Task: estimate the HSE result for Ga on Ge's site next to interstitial Li in diamond-cubic Ge (Fd-3m) (at the measured lattice, charge 0, C3v symmetry, local vibrational mode: the highest of 2, mainly a stretch of Ga-Li).
Answer: harmonic frequency calculated in the 64-atom host supercell with one k-point 388 cm-1

Task: estimate the PBEsol at r2SCAN's lattice result for B on In's site next to interstitial H in zinc-blende InP (F-43m) (charge -1, C3v symmetry, local vibrational mode: the 3rd highest of 7 found about its light atoms, 2-fold degenerate) (remark: the defect has a further local mode, which wasn't calculated).
Answer: harmonic frequency calculated in the 64-atom host supercell with one k-point 550 cm-1

Task: estimate the rev-vdW-DF2 result for the band of the bend of OH bonded to Hf and Si (mixed with the Hf-O stretch of OH bonded to Hf; the lower in wavenumber of 2 such; one mode per cell) at the reacting site after the step Hf-O-H* + InMe3 → Hf-O-InMe2* + CH4 (earlier: HfCl4 binds at O-H and loses Cl as HCl, then H2O replaces the grafted group's Cl with OH, releasing HCl (three times)) on α-cristobalite SiO₂(101) slab bearing 4.9 single silanols (≡Si-OH) per square nanometer of surface (1.6 nm² per periodic cell) (remark: such values missed their lab check in r2SCAN+rVV10; the product may have lower forms; less sure, as it couples to atoms that were held).
Answer: harmonic frequency 538 cm-1

Task: estimate the GGA-PBEsol result for the band of the symmetric C-H stretch of CH3 bonded to C (2 modes per cell) at the reacting site before the step O-AlMe(OiPr)* + H2O → O-Al(OH)(OiPr)* + CH4 (earlier: AlMe2(OiPr) monomer binds at O-H and loses Me as CH4) on a-InGaZnO₄ (6.9 OH/nm²) (1.2 nm² per periodic cell) (remark: such values missed their lab check in r2SCAN+rVV10; one small patch, and a learned potential made the glass).
Answer: intensity-weighted harmonic frequency ΣI_iω_i/ΣI_i 2938 cm-1

Q: What does rev-vdW-DF2 give for the band of the bend of CH bonded to two C and W (the 6th highest in wavenumber of 7 such; one mode per cell) at the reacting site after the step aniline → NHPh* + H* (aniline dissociates at a bond to H) on uncovered (110) face of tungsten (1.1 nm² per periodic cell) (remark: such values missed their lab check in r2SCAN+rVV10; the product may have lower forms)?
A: The harmonic frequency is 761 cm-1.

Task: estimate the HSE06 at r2SCAN's lattice result for the Be(Ga)-Te(Sb) complex in gallium antimonide-I (charge 0, C3v symmetry, local vibrational mode: the highest of 2, 2-fold degenerate).
Answer: harmonic frequency calculated in the 64-atom host supercell with one k-point 460 cm-1

Task: estimate the PBEsol at r2SCAN's lattice result for the Mg(Hf)-S(O) complex in monoclinic hafnium oxide (P2₁/c, No. 14) (charge +4, at a 3-fold site of O, C1 symmetry, local vibrational mode: the highest of 2) (remark: its lab check passed, but had no case like this).
Answer: harmonic vibrational frequency 980 cm-1

Task: estimate the r2SCAN+rVV10 result for the band of the symmetric Cu-O stretch of O bonded to three Cu (mixed with the antisymmetric Ru-O stretch of O bonded to three Cu and Ru; one mode per cell) at the reacting site after the step RuO4 → RuO3* + O* on uncovered (111) face of copper (0.9 nm² per periodic cell) (remark: such values missed their lab check in r2SCAN+rVV10; the product may have lower forms).
Answer: harmonic frequency 533 cm-1

Task: estimate the GGA-PBEsol result for the band of the Si-H stretch of SiH bonded to three Si (2 modes per cell) at the reacting site after the step Br* + H* → HBr(g) (at two bonded surface atoms (Ge-Br and Ge-H)) on otherwise H-passivated (110) surface of Si (1.3 nm² per periodic cell) (remark: the product may have lower forms).
Answer: intensity-weighted harmonic frequency ΣI_iω_i/ΣI_i 2078 cm-1

Q: What does HSE06 at r2SCAN's lattice give for the Mg(Sc)-N(O) complex in cubic scandium oxide (charge +1, C1 symmetry, local vibrational mode: the only one, mainly a stretch of O-N) (remark: its lab check passed, but had no case like this)?
A: The harmonic vibrational frequency is 1074 cm-1.

Task: estimate the rev-vdW-DF2 result for the band of the C-H stretch of CH bonded to two C and three Mo (mixed with the C-H stretch of CH bonded to two C, Mo and Pt; the higher in wavenumber of 2 such; one mode per cell) at the reacting site after the step Pt(MeCp)Me3 → Pt(MeCp)Me2* + Me* on uncovered (110) face of molybdenum (1.1 nm² per periodic cell) (remark: such values missed their lab check in r2SCAN+rVV10; other bonds also changed, which the equation doesn't show; the product may have lower forms).
Answer: harmonic frequency 2933 cm-1

Task: estimate the r²SCAN result for the O(P)-Hᵢ complex in zinc-blende gallium phosphide (charge 0, C3v symmetry, local vibrational mode: the highest of 4, mainly a stretch of Ga-H) (remark: the cell may be too small).
Answer: harmonic vibrational frequency 2133 cm-1, harmonic frequency calculated in the 64-atom host supercell with one k-point 2108 cm-1 and harmonic wavenumber with deuterium substituted for the hydrogen atom of the defect 1517 cm-1

Q: What does PBEsol at r2SCAN's lattice give for the P(N)-V(N) complex in wurtzite gallium nitride (charge +3, Cs symmetry, local vibrational mode: the 3rd highest of 3, in a phonon gap) (remark: its lab check passed, but had no case like this)?
A: The harmonic vibrational frequency is 411 cm-1.

Q: What does r2SCAN+rVV10 give for the band of the wag of NH2 bonded to Mo (mixed with the torsion of NH2 bonded to Mo; one mode per cell) at the reacting site after the step N-MoF5* + NH3 → N-MoF4(NH2)* + HF (earlier: MoF6 binds at N-H and loses F as HF; one surface proton had also moved) on NH₂/NH-terminated β-Si₃N₄(0001) (6.0 NH₂ nm⁻², 6.0 NH nm⁻²) (1.5 nm² per periodic cell) (remark: such values missed their lab check in r2SCAN+rVV10; the product may have lower forms)?
A: The harmonic frequency is 640 cm-1.

Task: estimate the r2SCAN+rVV10 result for a gain peak (mostly the antisymmetric C-H stretch of CH3 bonded to C) in the infrared difference spectrum (after less before, reacting groups only, field normal to the surface, 20 cm-1 line width) of the step ZnEt2 → ZnEt* + Et* on p(2×2)-O on Ru(0001) at a quarter monolayer in hcp hollows (1.0 nm² per periodic cell) (remark: such values missed their lab check in r2SCAN+rVV10; the product may have lower forms).
Answer: harmonic frequency 3049 cm-1

Q: What does PBEsol at r2SCAN's lattice give for the N(O)-Hᵢ complex in tetragonal germanium dioxide (charge +1, Cs symmetry, local vibrational mode: the highest of 3, mainly a stretch of O-H) (remark: rough, as the stretch pulls hard on its neighbours)?
A: The harmonic vibrational frequency is 2989 cm-1.

Q: What does HSE06 at r2SCAN's lattice give for the C(As)-V(As) complex in zinc-blende aluminum arsenide (charge 0, Cs symmetry, local vibrational mode: the 2nd highest of 11 found about its light atoms) (remark: the defect has a further local mode, which wasn't calculated)?
A: The harmonic frequency calculated in the 64-atom host supercell with one k-point is 612 cm-1.

Task: estimate the RPBE at r2SCAN's lattice result for the Cl(Te)-Hᵢ complex in cubic cadmium telluride (charge 0, Cs symmetry, local vibrational mode: the 2nd highest of 4, a bend or wag of H across its bonds to Cd and Cd).
Answer: harmonic frequency calculated in the 64-atom host supercell with one k-point 569 cm-1

Task: estimate the r2SCAN+rVV10 result for a gain peak (mostly the Si-O stretch of O bonded to Al and Si) in the infrared difference spectrum (after less before, reacting groups only, field normal to the surface, 20 cm-1 line width) of the step O-H* + SiMe3(NMe2) → O-SiMe3* + HNMe2 on AlN(10-10), with one OH on each top Al and one H on each top N (0.9 nm² cell) (remark: the product may have lower forms).
Answer: harmonic frequency 1042 cm-1

Q: What does HSE06 at r2SCAN's lattice give for the Ge(Zr)-Si(Zr) complex in monoclinic zirconia (charge 0, C1 symmetry, local vibrational mode: the 2nd highest of 2, mainly a stretch of O-Si) (remark: its lab check passed, but had no case like this)?
A: The harmonic vibrational frequency is 880 cm-1.

Q: What does RPBE at r2SCAN's lattice give for the C(As)-Ga(As) complex in zinc-blende gallium arsenide (F4̄3m, No. 216) (charge -1, Cs symmetry, local vibrational mode: the highest of 3) (remark: the structure may be metastable in r2SCAN; may depend on the cell's size and k-points)?
A: The harmonic vibrational frequency is 585 cm-1.

Task: estimate the HSE06 at r2SCAN's lattice result for the C(Al)-La(Al) complex in alpha-alumina (charge -1, C1 symmetry, local vibrational mode: the highest of 2) (remark: its lab check passed, but had no case like this).
Answer: harmonic vibrational frequency 1188 cm-1

Q: What does RPBE give for C on S's site next to P on S's site in 2H-MoS2 (P63/mmc) (2H polytype, at the measured lattice, charge -1, C3v symmetry, local vibrational mode: the highest of 2, 2-fold degenerate)?
A: The harmonic vibrational frequency is 692 cm-1.

Q: What does RPBE at r2SCAN's lattice give for the B(Be)-Hᵢ complex in wurtzite beryllium oxide (P6₃mc, No. 186) (charge 0, Cs symmetry, local vibrational mode: the highest of 3, mainly a stretch of B-H)?
A: The harmonic vibrational frequency is 2914 cm-1.

Q: What does RPBE at r2SCAN's lattice give for Mg on Hf's site next to N on O's site in HfZrO4 (Pc) (polar orthorhombic phase, Hf and Zr in alternate (001) planes, charge +2, at a 3-fold site of O, C1 symmetry, local vibrational mode: the 2nd highest of 2, an asymmetric O-N-O stretch) (remark: its lab check passed, but had no case like this)?
A: The harmonic vibrational frequency is 897 cm-1.

Q: What does r²SCAN give for N on O's site next to Sn on In's site in bixbyite In2O3 (Ia-3) (charge +1, C1 symmetry, local vibrational mode: the only one) (remark: its lab check passed, but had no case like this; may lie within the host's longitudinal optical band)?
A: The harmonic vibrational frequency is 654 cm-1, the localised-mode wavenumber in the harmonic approximation for ¹⁵N rather than ¹⁴N on the defect's N site is 643 cm-1 and the vibrational frequency in the harmonic approximation with one nearby O labelled as ¹⁸O rather than ¹⁶O is 649 cm-1.